Computed values

* surface-bound N atom on Si-terminated NiSi2(111): rev-vdW-DF2 (remark: this method missed its lab check) formation energy (against NH3(g) and H2(g)) 1.39 eV
* atomic C adsorbed on Si-terminated C49-TiSi2(021) (axes a < c < b): RPBE//rev-vdW-DF2 (remark: the same calculation in rev-vdW-DF2 missed its lab check) formation energy (against CH4(g) and H2(g)) 1.63 eV
* adsorbed CH3CHCH on N/Ti-terminated TiN(100): r²SCAN+rVV10//rev-vdW-DF2 (remark: the same calculation in rev-vdW-DF2 missed its lab check) formation energy (against CH4(g) and H2(g)) 3.28 eV
* nitrogen substituting for oxygen in amorphous indium zinc oxide with In:Zn = 5:1, O site whose first shell was In at 2.08, 2.13, 2.17 and 2.27 Å, electron chemical potential at the CBM, atomic chemical potentials set by ½N2 and ½O2: DD-PBE0 (remark: a learned potential made the glass; not checked against measurements, and a related check on crystals missed; one site in one model) formation energy (charge +1) 5.71 eV, formation energy (charge -1) 4.05 eV
* adsorbed CH3CH2CH2CH on Al/Rh-terminated RhAl(110): RPBE//rev-vdW-DF2 (remark: the same calculation in rev-vdW-DF2 missed its lab check) formation energy (against CH4(g) and H2(g)) 4.19 eV
* BF/Rh(211): rev-vdW-DF2 (remark: this method missed its lab check) formation energy (against BH3(g), HF(g) and H2(g)) -3.38 eV
* CH3NCN adsorbed on Si-terminated CoSi2(111): r²SCAN+rVV10//rev-vdW-DF2 (remark: the same calculation in rev-vdW-DF2 missed its lab check) formation energy (against CH4(g), NH3(g) and H2(g)) 3.41 eV
* N_O defect in a-In-Ga-Zn-O with a cation ratio of In:Ga:Zn = 1:1:4, EF at CBM, vs. ½N2 and ½O2, original O-site coordination: 1 Ga (1.82 Å) + 2 Zn (1.90, 1.94 Å): HSE06 hybrid DFT (remark: a learned potential made the glass; not checked against measurements, and a related check on crystals missed; a single hole may be bound too weakly; one site in one model) formation energy (charge 0) 4.51 eV
* BBB adsorbed on Ru/Si-terminated CsCl-type RuSi(110): r²SCAN+rVV10//rev-vdW-DF2 (remark: the same calculation in rev-vdW-DF2 missed its lab check; the surface itself rearranges) formation energy (against BH3(g) and H2(g)) -1.50 eV
* SiH3 adsorbed on the O-precovered (12.1 nm⁻²), Si-terminated (112) surface of tetragonal MoSi2, slab cell with a surface area of 1.24 nm²: RPBE//rev-vdW-DF2 (remark: the same calculation in rev-vdW-DF2 missed its lab check on clean surfaces; the surface itself rearranges; the layer has a lower arrangement that the search missed; may include a further rebuilding of the surface) formation energy (against SiH4(g) and H2(g)) 0.42 eV, change in adsorption energy from the clean surface (positive if weaker) 0.93 eV
* a Si vacancy near the interface of SiO2 on Si(001) (model 3), 2.0 Å into the Si from interface 2, at a site bonded to 4 Si, Fermi level at the VBM of Si, against Si: r2SCAN meta-GGA (remark: one site in one model; a nearby site is lower; a lower state of another sort isn't counted; not checked against measurements) formation energy (charge +2) 4.01 eV
* MoO(PhEt) adsorbed on Mo(111), PhEt: ethylbenzene: optB88-vdW//rev-vdW-DF2 (remark: the same calculation in rev-vdW-DF2 missed its lab check) formation energy (against Mo(s), CH4(g), H2O(g) and H2(g)) 3.85 eV
* O-site F dopant in a-In2O3, O site whose first shell was In at 2.06, 2.13, 2.21 and 2.44 Å, electron chemical potential at the CBM, atomic chemical potentials set by ½F2 and ½O2: r2SCAN meta-GGA (remark: a learned potential made the glass; not checked against measurements; one site in one model; in a larger cell the conduction band may take its electrons; the ion has left its site, so it's more like an interstitial near a neutral vacancy; includes a lasting rearrangement of the glass) formation energy (charge -1) 1.71 eV
* interstitial H near the a-HfO2/a-In2O3 interface, within amorphous In2O3, 2.1 Å off interface 2, attached to 1 O in charge state q = +1, to 1 In in charge state q = -1, electron chemical potential at the VBM of a-In2O3, H2 molecules as reference: HISS (remark: one site in one model; includes a wider rearrangement of the stack; not converged with the cell's size; its depth differs with its charge; not checked against measurements) formation energy (charge -1) 4.44 eV
* N_O defect in a-In-Ga-Zn-O with a cation ratio of In:Ga:Zn = 5:1:3, EF at CBM, vs. ½N2 and ½O2, original O-site coordination: 1 Ga (1.85 Å) + 2 Zn (1.94, 1.95 Å): DD-PBE0 (remark: a learned potential made the glass; not checked against measurements, and a related check on crystals missed; a single hole may be bound too weakly; one site in one model) formation energy (charge 0) 4.38 eV
* CH3CH(CH2)OH/Cu(111): r²SCAN+rVV10//rev-vdW-DF2 (remark: the same calculation in rev-vdW-DF2 missed its lab check) formation energy (against CH4(g), H2O(g) and H2(g)) 2.66 eV